According to optB88-vdW//rev-vdW-DF2, the decomposition of H2O* to OH* + H* on the (0001) surface of ruthenium precovered with ethylbenzene at 1.3 molecules per square nanometer (1.59 nm² cell, PhEt: ethylbenzene) (remark: the same calculation in rev-vdW-DF2 missed its lab check on clean surfaces' barriers; any barrier to entering the layer is left out) has a TS energy vs. gas-phase reactant of 0.07 eV.

At the rev-vdW-DF2 level, Si2H6(ads) → 2 SiH3(ads) on Mo(110) with 8.0 preadsorbed O atoms per nm² (slab area 1.12 × 10⁻¹⁴ cm² per cell) (remark: this method missed its lab check on clean surfaces' barriers; the layer rearranges into a higher form than its reference, and a lower one may exist) shows a TS energy vs. gas-phase reactant of -1.77 eV.

According to RPBE//rev-vdW-DF2, the reaction Cu(acac)2* → Cu(acac)* + acac* on Al-terminated θ-CuAl2(001) precovered with 5.5 C2H5 per nm² (1.83 nm² cell, acac: acetylacetonate) (remark: the surface itself rearranges; the layer rearranges into a higher form than its reference, and a lower one may exist; getting through the layer probably has a higher barrier) has a TS energy vs. gas-phase reactant of 3.32 eV.

At the optB88-vdW//rev-vdW-DF2 level, the reaction AlHI2* → AlHI* + I* on Al/Co-terminated CoAl(110) (remark: the same calculation in rev-vdW-DF2 missed its lab check; the barrier may be too low, as DFT didn't follow the whole path) shows a TS energy vs. gas-phase reactant of -3.11 eV.

At the r²SCAN+rVV10//rev-vdW-DF2 level, the surface reaction CH3CH(CH3)OH_ads → CH3CH(CH3)O_ads + H_ads on Ir(111) with 11.6 × 10¹⁴ cm⁻² of preadsorbed F (slab area 1.03 × 10⁻¹⁴ cm² per cell) (remark: the same calculation in rev-vdW-DF2 missed its lab check on clean surfaces' barriers; any barrier to entering the layer is left out) shows a TS energy vs. gas-phase reactant of -1.19 eV.

At the r²SCAN+rVV10//rev-vdW-DF2 level, RhCl(PF3)2(ads) → RhCl(PF3)(ads) + PF3(ads) on H-covered Rh(111), initial H coverage 5.1 atoms nm⁻² (slab area 1.57 × 10⁻¹⁴ cm² per cell) (remark: the same calculation in rev-vdW-DF2 missed its lab check on clean surfaces' barriers; the slab's lower magnetic state isn't used) shows a TS energy vs. gas-phase reactant of -3.49 eV and a difference in gas-referenced transition-state energy between the covered and clean surfaces (covered − clean) of 0.18 eV.

At the rev-vdW-DF2 level, Cl loss from adsorbed SiH2Cl2 to give SiH2Cl* and Cl* on Co/Si-terminated CoSi(100) with 20.5 atoms/nm² of predeposited Co (slab area 1.17 × 10⁻¹⁴ cm² per cell) (remark: this method missed its lab check on clean surfaces' barriers; the saddle is mainly another motion than the bond's breaking; further bonds break past the saddle) shows a TS energy vs. gas-phase reactant of -0.59 eV.

According to RPBE//rev-vdW-DF2, SiCl2I2* dissociation to SiCl2I* + I* on Si-terminated IrSi(011) (cell axes ordered b < a < c) (remark: DFT didn't follow the whole path) has a TS energy vs. gas-phase reactant of 0.48 eV.

At the RPBE//rev-vdW-DF2 level, the decomposition of adsorbed SiCl3N(C(CH3)(NCH3))(CH3) to adsorbed SiCl2N(C(CH3)(NCH3))(CH3) and an adsorbed chlorine atom on Si-terminated MnP-type RhSi(011) (lattice parameters b < a < c) (remark: the saddle is mainly another motion than the bond's breaking) shows a TS energy vs. gas-phase reactant of 0.93 eV.

At the RPBE//rev-vdW-DF2 level, the elementary step SiBr2Cl2* + * → SiBrCl2* + Br* on Mo5Si3(110) with Si termination (remark: DFT didn't follow the whole path) shows a TS energy vs. gas-phase reactant of 0.95 eV.

According to rev-vdW-DF2, SiH3Cl* dissociation to SiH3* + Cl* over Si-precovered, Si-terminated tetragonal MoSi2(112) (16.9 adatoms/nm²) (slab area 1.24 × 10⁻¹⁴ cm² per cell) (remark: this method missed its lab check on clean surfaces' barriers; the layer has a lower arrangement that the search missed; the surface itself rearranges; counts from the reactant's rearranged layer) has a TS energy vs. gas-phase reactant of 0.27 eV.